{"compound": "bare TiO2(110) in the rutile structure", "system": "ordered monolayer of the alcohol C8H18O (R-OH → RO* + H*, R = octyl, H* on a surface anion), grafting density 2.61 molecules/nm², 1 per simulation cell", "method": "rev-vdW-DF2", "remark": "this kind of calculation missed its lab check; sensitive to the slab's thickness; such tilts were far too large", "θ_tilt of the chains (vs surface normal) [deg]": 64}
{"compound": "unmodified rhodium (111)", "system": "ordered monolayer of the phosphonic acid C11H25O3P (R-PO(OH)2 → RPO3H* + ½ H2, R = undecyl), grafting density 4.02 molecules/nm², 1 per simulation cell", "method": "rev-vdW-DF2", "remark": "this kind of calculation missed its lab check; such tilts were far too large", "θ_tilt of the chains (vs surface normal) [deg]": 45}
{"compound": "bare monoclinic ZrO2(-111)", "system": "ordered monolayer of the phosphonic acid C11H25O4P (R-PO(OH)2 → RPO3H* + H*, R = 11-hydroxyundecyl, H* on a surface anion), 2.25 molecules per nm², 1 per cell", "method": "rev-vdW-DF2", "remark": "this kind of calculation missed its lab check; such tilts were far too large; protons moved, so the layer isn't quite the equation's product", "θ_tilt of the chains (vs surface normal) [deg]": 67}
{"compound": "uncoated NiAl(110) substrate", "system": "ordered monolayer of the thiol C12H26S (R-SH → RS* + ½ H2, R = dodecyl), grafting density 4.33 molecules/nm², 1 per simulation cell", "method": "rev-vdW-DF2", "remark": "this kind of calculation missed its lab check; such tilts were far too large", "θ_tilt of the chains (vs surface normal) [deg]": 44}